1. monoclinic VAl [P2_1/m]: DFT (r2SCAN) V–Al nearest-neighbor distance 2.56 Å
2. monoclinic MnFe2Co3Sn6 [P2/m]: DFT (r2SCAN) Fe–Co nearest-neighbor distance 2.55 Å, Mn–Co nearest-neighbor distance 2.59 Å, Fe–Sn nearest-neighbor distance 2.61 Å, Co–Sn nearest-neighbor distance 2.62 Å
3. orthorhombic MnAgAu6 [Amm2]: DFT (r2SCAN) smallest gold–gold separation d_min 2.85 Å, Ag–Au nearest-neighbor distance 2.88 Å, Mn–Au nearest-neighbor distance 2.88 Å
4. Mg2GaSi [Amm2]: DFT (r2SCAN) Ga–Si nearest-neighbor distance 2.46 Å, Mg–Ga nearest-neighbor distance 2.70 Å, Mg–Si nearest-neighbor distance 2.70 Å